First-principles data

crystal; system; method; remark; result
aqueous conversion of [Cu(C2H3N3)(H2O)2]⁺ (T-shaped, singlet, ligand bound by 1 ring N, protonated at ring N) to [Cu(C2H3N3)(H2O)3]⁺ (tetrahedral, singlet, ligand bound by 1 ring N, protonated at ring N); "balanced by liquid water; ligand, in any protonation state: 1,2,3-triazole"; ωB97M-V/SMD//B3LYP-D4 with 12 explicit outer waters and a learned potential's vibrations; "not checked against measurements; unsure by about 10 kJ/mol"; standard ΔG at 25 °C 5.0 kJ/mol
Ge–O bond cleavage in GeH(GeH3)2–OH (germanium cluster model) by H3PO4 in aqueous solution; associative attack at 1 molar etchant, with 3 more water molecules included explicitly; ωB97M-V/SMD//B3LYP-D4; "this method missed its lab check; rough, as its top isn't a saddle"; "effective activation Gibbs energy at 25 °C (maximum rise above the lowest preceding minimum, reactants included) 46.8 kJ/mol; base-10 logarithm of the per-bond Eyring rate in s⁻¹ at 25 °C and an etchant concentration of 1 mol L⁻¹ 4.6; log_10 of the per-bond second-order Eyring rate constant (M⁻¹ s⁻¹) at 25 °C in the dilute limit 4.6"
Ga-site Cu near the a-Al2O3/a-InGaZnO4 interface; 1.9 Å from interface 1 on the amorphous InGaZnO4 side; HSE06; "one site in one model; shallow levels aren't counted; includes a wider rearrangement of the stack; its depth differs with its charge"; "stable charge state q at E_F = E_V (amorphous InGaZnO4) 2 e; stable charge state at the CBM of amorphous InGaZnO4 -1 e"
a-SiO2 terminated by OH at an areal density of 4.1 nm⁻²; "band of the antisymmetric Si-Cl stretch of Cl bonded to Si (mixed with the skeletal bend at Si bonded to three Cl and O; the lower in wavenumber of 2 such; one mode per cell) at the reacting site after the step O-H* + SiCl4 → O-SiCl3* + HCl, A_cell = 1.5 nm²"; rev-vdW-DF2; "not checked against measurements; one small patch, and a learned potential made the glass; the product may have lower forms"; out-of-plane IR intensity per cell 57 km/mol
clean copper (111) surface; "H2O adsorbed on a full inhibitor layer of ethanethiol (bound by EtSH → C2H5S* + ½ H2; 6.1 per nm²), slab cell with a surface area of 1.48 nm²"; transition-state theory on rev-vdW-DF2//r2SCAN+rVV10; r2SCAN+rVV10 missed its lab check on layers' densities and losses; lg(k_des/s⁻¹), molecular desorption, T = 450 °C 13.2
elementary step SiF3N(CH3)2* → N(CH3)2* + SiF3* on Ni-terminated δ-phase Ni2Si(100) (b < a < c setting); -; harmonic transition-state theory on rev-vdW-DF2; "this method missed its lab check on barriers; DFT didn't follow the whole path"; "log10(k_f/s⁻¹) at 200 °C 3.1; log10(k_f/s⁻¹) at 300 °C 4.7; log10(k_f/s⁻¹) at 400 °C 5.8; log10 of the reverse rate coefficient in s⁻¹ per surface site at 300 °C, for unit coverages of the reacting species 3.4; log10 of the reactive sticking coefficient at 300 °C -4.3"
monoclinic hafnium dioxide; silicon atom occupying a hafnium lattice site, charge 0, C1 symmetry, local vibrational mode: the highest of 2, mainly a stretch of O-Si; HSE06 at r2SCAN's lattice; its lab check passed, but had no case like this; mode frequency (harmonic) 942 cm⁻¹
CH3CHCH2 adsorbed on Ru/Si-terminated CsCl-type RuSi(110); -; detailed balance with unit sticking on r2SCAN+rVV10//rev-vdW-DF2; the same calculation in rev-vdW-DF2 missed its lab check on binding energies; "desorption rate constant at 200 °C, log10(k/s⁻¹) 7.1; desorption rate constant at 300 °C, log10(k/s⁻¹) 8.8; desorption rate constant at 400 °C, log10(k/s⁻¹) 10.0"